Calculated properties

r²SCAN run on rhombohedral Sr₂CuO₂I in No. 166 finished: electronic permittivity by r2SCAN = 3.90